Computed values

Formula  Case  Functional  Remark  Result
the reaction CH2OH* → CHOH* + H* on Si-terminated TaSi2(10-12)  -  r²SCAN+rVV10//rev-vdW-DF2  not checked against measurements; the surface itself rearranges  reaction energy E_rxn, non-interacting separate adsorbates 0.43 eV
fluorinated (-111)-oriented slab of monoclinic HfO2 with 18.3 × 10¹⁴ fluorine atoms per cm²  ligand transfer F* + SiCl4 → Cl* + SiFCl3, which hands Cl to a top Hf atom (originally bonded to 5 F and 3 O; already with 2 Cl in place of as many F; already 2.8 Å from its original site), simulation cell with a 1.31 nm² cross-section parallel to the surface  r²SCAN+rVV10  the starting surface has a lower form; the surface is metastable, as it has a lower form  Cl-Hf separation at the saddle point (bond formed in the reaction) 2.53 angstrom; Si-F separation at the saddle point (bond formed in the reaction) 1.70 angstrom; Si-Cl separation at the saddle point (bond broken in the reaction) 2.41 angstrom; F–Hf distance at the saddle point, shorter of two bonds broken by the reaction 2.30 angstrom; F-Hf interatomic distance at the saddle point, longer of two bonds the reaction breaks 3.90 angstrom; lower bound for the TS imaginary mode (magnitude) 51 cm-1
CH3CH2C* dissociation to CH3CHC* + H* at the (110) surface of molybdenum  -  rev-vdW-DF2  not checked against measurements  reaction energy E_rxn, non-interacting separate adsorbates -0.18 eV
In_4 cluster on α-cristobalite SiO2(101) with 4.9 single silanols per nm²  most stable configuration found, no reaction with the surface  r²SCAN+rVV10  this method missed its lab check; a larger cell may hold a lower, longer shape; the flat form isn't level  average adatom–adatom binding energy per atom of the cluster, isolated-adatom reference (positive = attractive) 0.83 eV; average binding energy per atom of the supported cluster, free-atom reference (positive = bound) 1.52 eV; binding energy relative to separate adsorbed clusters of 2 and 2 atoms (positive if bound) 1.74 eV